Simulation summary

RPBE on rescaled r2SCAN geometries predicts that (111) cleavage with Nb replacing Ir atoms at the fracture plane in cubic iridium (Ir) (Fm-3m) (3.91 Nb per nm² or 1 per 4 primitive cells of the plane, neutral cell, cut between atomic planes 2.22 Å apart) (remark: not checked against measurements) has a Griffith work of fracture after relaxation (both fracture surfaces together) of 4.34 J/m^2.
r2SCAN+rVV10 on r2SCAN geometries gives cleavage on the (01-12) plane of Mg (P63/mmc) (cut between atomic planes 0.63 Å apart) (remark: not checked against measurements) an ideal work of separation to form two surfaces relaxed with (1×1) periodicity of 1.756 J/m^2, an ideal work of separation W_sep to create two unrelaxed surfaces of 1.774 J/m^2 and a critical stress σ_c for rigid cleavage, estimated at the r²SCAN peak-stress opening of 8.71 GPa.
PBEsol on rescaled r2SCAN geometries gives cleavage fracture on (10-10) planes in hexagonal molybdenum phosphide (MoP) (P-6m2) (WC-type structure, cut between atomic planes 1.87 Å apart, with P outermost on one side and Mo on the other) (remark: not checked against measurements; may be of another magnetic state) an ideal work of separation to form two surfaces relaxed with (1×1) periodicity of 4.38 J/m^2, an ideal work of separation W_sep to create two unrelaxed surfaces of 5.38 J/m^2 and a critical stress σ_c for rigid cleavage, estimated at the r²SCAN peak-stress opening of 40.9 GPa.
r2SCAN+rVV10 on r2SCAN geometries predicts that (111) cleavage with In replacing Cu atoms at the fracture plane in cubic copper (Cu) (Fm-3m) (18.09 In per nm² or 1 per primitive cell of the plane, neutral cell, cut between atomic planes 2.06 Å apart) (remark: not checked against measurements) has a Griffith work of fracture after relaxation (both fracture surfaces together) of 1.708 J/m^2.
PBEsol on rescaled r2SCAN geometries predicts that cleavage on the (210) plane of ZrC (Fm-3m) (cut between atomic planes 1.05 Å apart, with Zr and C outermost on both sides) (remark: not checked against measurements) has an ideal work of separation to form two surfaces relaxed with (1×1) periodicity of 5.39 J/m^2, an ideal work of separation W_sep to create two unrelaxed surfaces of 6.25 J/m^2 and a critical stress σ_c for rigid cleavage, estimated at the r²SCAN peak-stress opening of 38.6 GPa.
r2SCAN gives (0001) cleavage with Pb replacing Ru atoms at the fracture plane in hexagonal ruthenium (Ru) (P63/mmc) (3.95 Pb per nm² or 1 per 4 primitive cells of the plane, neutral cell, cut between atomic planes 2.13 Å apart) (remark: not checked against measurements; r2SCAN probably overstates the clean faces' magnetism) a Griffith work of fracture after relaxation (both fracture surfaces together) of 3.47 J/m^2.
r2SCAN predicts that cleavage on the (001) plane of PtSi (Pnma) (MnP-type structure, axes b < a < c, cut between atomic planes 0.98 Å apart, with Si outermost on both sides) (remark: not checked against measurements; in r2SCAN the structure is unstable, or nearly so, even before it's strained) has an ideal work of separation to form two surfaces relaxed with (1×1) periodicity of 3.18 J/m^2, an ideal work of separation W_sep to create two unrelaxed surfaces of 3.65 J/m^2, a maximum traction under rigid separation of 26.6 GPa, a crack opening at the maximum of the traction–separation curve of 0.52 Å and a rigid decohesion energy per bond crossing the cleavage plane of 0.58 eV.
PBEsol on rescaled r2SCAN geometries predicts that (111) cleavage with Sc replacing Rh atoms at the fracture plane in cubic rhodium metal (Rh) (Fm-3m) (4.0 Sc per nm² or 1 per 4 primitive cells of the plane, neutral cell, cut between atomic planes 2.19 Å apart) (remark: not checked against measurements; may be of another magnetic state) has a Griffith work of fracture after relaxation (both fracture surfaces together) of 4.67 J/m^2.
PBEsol on rescaled r2SCAN geometries gives cleavage fracture on (0001) planes in hexagonal molybdenum monocarbide (MoC) (P-6m2) (WC-type structure, with a stepped cut in a cell of 5.82 × 5.82 Å at 60°) (remark: not checked against measurements) a relaxed W_sep (two-surface total, lowest-energy r2SCAN geometry found) of 7.18 J/m^2.
r2SCAN predicts that cleavage fracture on (100) planes in orthorhombic hafnium disilicide (HfSi2) (Cmcm) (C49 structure, axes c < a < b, a cut that shares one atomic plane's atoms between the two sides, with 1 Hf and 1 Si per cell outermost on one side and 1 Hf and 3 Si per cell on the other) (remark: not checked against measurements; r2SCAN probably overstates the clean faces' magnetism) has an ideal work of separation to form two surfaces relaxed with (1×1) periodicity of 3.85 J/m^2.
r2SCAN gives cleavage through a sheet of Ir on Mo sites in the (100) plane of Mo (Im-3m) (2.52 Ir per nm² or 1 per 4 primitive cells of the plane, neutral cell, cut between atomic planes 1.58 Å apart) (remark: not checked against measurements; r2SCAN probably overstates the clean faces' magnetism) a Griffith work of fracture after relaxation (both fracture surfaces together) of 6.18 J/m^2.
RPBE on rescaled r2SCAN geometries predicts that cleavage fracture on (10-11) planes in hexagonal tantalum nitride (TaN) (P-6m2) (WC-type structure, cut between atomic planes 1.59 Å apart, with Ta outermost on one side and N on the other) (remark: not checked against measurements) has an ideal work of separation to form two surfaces relaxed with (1×1) periodicity of 5.44 J/m^2, an ideal work of separation W_sep to create two unrelaxed surfaces of 5.81 J/m^2 and a critical stress σ_c for rigid cleavage, estimated at the r²SCAN peak-stress opening of 53.9 GPa.